DFT (r2SCAN) run on elpasolite (NH4)2NaCrF6 finished: magnetic moment per atom = 0.17 μ_B/atom
DFT (r2SCAN) run on Ni4Al3 (#148) finished: magnetic moment per atom = 0.00 μ_B/atom
DFT (r2SCAN) run on ScZrNi2 (Amm2) finished: magnetic moment per atom = 0.00 μ_B/atom
r2SCAN+U run on Ce2YbHfO6 (#14) finished: magnetic moment per atom = 0.20 μ_B/atom
DFT (r2SCAN) run on Ti4MoB2As (I4/mcm) finished: magnetic moment per atom = 0.00 μ_B/atom
DFT-PBE run on Lu3BiPd2N3 (#123) finished: magnetic moment per atom = 0.00 μ_B/atom
DFT-PBE run on Cs2Tl7I9 (#69) finished: magnetic moment per atom = 0.00 μ_B/atom
DFT (r2SCAN) run on TiGaAlGe (#119) finished: magnetic moment per atom = 0.00 μ_B/atom
DFT (r2SCAN) run on GaNbO4 (#113) finished: magnetic moment per atom = 0.00 μ_B/atom
DFT (r2SCAN) run on CaRuCuGa (#160) finished: magnetic moment per atom = 0.00 μ_B/atom
DFT (r2SCAN) run on Zr2NiS (#11) (remark: the magnetic order is undecided) finished: magnetic moment per atom = 0.10 μ_B/atom
DFT (r2SCAN) run on CsKPtP2 (Pmma) finished: magnetic moment per atom = 0.00 μ_B/atom
r2SCAN+U run on K2MnP2O7 (#59) finished: magnetic moment per atom = 0.00 μ_B/atom
DFT-PBE run on Th3Ni3Bi4 (#220) finished: magnetic moment per atom = 0.00 μ_B/atom
DFT (r2SCAN) run on AgTcCl6 (#2) finished: magnetic moment per atom = 0.25 μ_B/atom
r2SCANh run on RbNiMoF6 (F-43m) finished: magnetic moment per atom = 0.56 μ_B/atom
DFT-PBE run on Ti2FeBe (#225) finished: magnetic moment per atom = 0.03 μ_B/atom
r2SCAN+U run on FeO2 (Pbca) (remark: the magnetic order is undecided) finished: magnetic moment per atom = 0.00 μ_B/atom
DFT (r2SCAN) run on Hf2(CN2)N2 (Immm) finished: magnetic moment per atom = 0.00 μ_B/atom
DFT (r2SCAN) run on HgWO4 (#15) finished: magnetic moment per atom = 0.00 μ_B/atom
r2SCAN+rVV10 run on SrSn2Cl6 (#38) finished: magnetic moment per atom = 0.00 μ_B/atom
DFT (r2SCAN) run on RbNdO2 (#166) (remark: 4f moments left out) finished: magnetic moment per atom = 0.00 μ_B/atom
DFT (r2SCAN) run on Ni2TiO4 (#65) finished: magnetic moment per atom = 0.00 μ_B/atom
DFT (r2SCAN) run on Mn2H3 (#164) finished: magnetic moment per atom = 0.00 μ_B/atom
DFT-PBE run on KAlS2 (I-42d) finished: magnetic moment per atom = 0.00 μ_B/atom
DFT (r2SCAN) run on Zr2Ti4Ag3 (#139) finished: magnetic moment per atom = 0.00 μ_B/atom
DFT (r2SCAN) run on YNi2Sn (#194) finished: magnetic moment per atom = 0.00 μ_B/atom
DFT (r2SCAN) run on Hf2Ni2GeSi (#11) finished: magnetic moment per atom = 0.00 μ_B/atom
DFT (r2SCAN) run on YFe3Co2 (#44) finished: magnetic moment per atom = 1.84 μ_B/atom
DFT-PBE run on Li2Sc3Pd3 (#99) finished: magnetic moment per atom = 0.00 μ_B/atom
DFT (r2SCAN) run on Ca2Fe(CN)6 (P-31m) finished: magnetic moment per atom = 0.00 μ_B/atom
HSEsol run on NaInTe2 (I-4m2) finished: magnetic moment per atom = 0.00 μ_B/atom